Calculated properties

| Formula | Case | Method | Remark | IAO atomic charge of bromine in the electronic ground state [e] |
|---|---|---|---|---|
| HfO2 with an interfacial layer of SiO2 on Si0.75Ge0.25(001) strained to match silicon | added Br atom (bonded to 1 Si at 2.25 Å; 0.5 Å into the amorphous SiO2 from the Si0.75Ge0.25/SiO2 interface at the channel's upper face) at a Si dangling bond (backed by one Ge, one O and one Si) with added Br (charge 0; 0.2 Å into the Si0.75Ge0.25 from the Si0.75Ge0.25/SiO2 interface at the channel's upper face) in a stack | hybrid DFT (HSE06) | one small model of the interface; the alloy is an ordered stand-in | -0.20 |